Crystal; Space group; Case; Method; Remark; Result; lab value
YS; -; film with its surfaces parallel to the (001) planes, about 11 Å thick, with lanthanum in place of the outermost yttrium; HSE06 hybrid DFT; -; theoretical E_gap 0.00 eV; -
Co2ZrSi2; I4/mmm, #139; (100) slab, d_slab = 7.4 Å; GGA-PBEsol; -; average DOS within approximately ±0.2 eV of the Fermi level 1.006 states/eV per atom; -
WMo3S6Se2; P3m1, #156; neutral missing sulfur atom (VS) (site 5 of 6), periodic cell with 36 atoms; PBE+D3(BJ); -; "theoretical largest eigenvalue gap in the neighborhood of the Fermi level 0.336 eV; theoretical gap between the highest occupied and lowest unoccupied levels 0.000 eV"; -
HfZr3C3N; R3m, #160; sodium incorporated on the hafnium sublattice (NaHf), 1 out of 4; r2SCAN meta-GGA; doubtful: it includes the strain energy of another functional's geometry; substitutional energy 4.96 eV; -
ε-Au3In; -; cadmium incorporated on the indium sublattice (CdIn), dopant: Cd, 25%; GGA-PBEsol; -; average DOS within approximately ±0.4 eV of the Fermi level 0.308 states/eV per atom; -
hexagonal diamond Si; P6_3/mmc, #194; neutral single vacancy (VSi), 36-site supercell, all Δμ = 0 relative to the elemental phases; r2SCAN meta-GGA; -; ΔEf 3.81 eV; Si (Fd-3m): vacancy formation energy 3.6 eV (error 0.5 eV)
BaPd2As2; P2/m; neutral As vacancy, 30-atom cell, from the pure elements; GGA-PBEsol; -; ΔEf 1.69 eV; -
Ga4P3N; P-43m, #215; -; DFT-LDA; -; enthalpy of mixing ΔH_mix from the F-43m end members GaP and GaN 157.4 meV/atom; -
P2Te3; Pnma, #62; (010) slab, d_slab = 5.8 Å; GGA-PBE; -; surface formation energy 0.21 J m-2; -
ordered CdSe0.25Te0.75; R3m, #160; antimony incorporated on the selenium sublattice (SbSe), 1 out of 4; r2SCAN meta-GGA; -; "theoretical largest eigenvalue gap in the neighborhood of the Fermi level 0.819 eV; theoretical gap between the highest occupied and lowest unoccupied levels 0.000 eV"; -
ZrSn3S8; P2/m, #10; -; PBE+D3(BJ); -; harmonic average of the effective mass of holes over crystal directions 0.467 m₀; -
KRb3Na4Te4; P-43m, #215; -; GGA-PBEsol; -; volume 40.8 Å^3/atom; -